DFT results

When rhombohedral AlInO3 (space group R3c) is calculated with GGA-PBEsol, the density is 6.148 g/cm³, the mean distance to the nearest neighbour is 1.938 Å, the lattice constant a is 5.153 Å, the lattice constant c is 13.38 Å and the mean distance from the In site to its 6 nearest neighbours is 2.190 Å.

We ran GGA-PBEsol on rhombohedral scandium (space group R-3m) (biaxial ε∥ = +1%, (0001) plane) and found that its density of states within about 0.2 eV of the Fermi level is 1.860 states/eV per atom, its mean Fermi velocity is 2.111 10⁵ m/s, its energy relative to the unstrained cell is 1.736 meV/atom and its mean in-plane stress, positive in tension is 1.156 GPa.

When IrPdSi2 (space group Pmc21) is calculated with GGA-PBE, the formation energy is -0.61 eV per atom.

We ran r²SCAN on trigonal Ta2ZrC3 (space group P-3m1) (+0.8% [0001] uniaxial strain) and found that its volume is 11.7 Å³ per atom.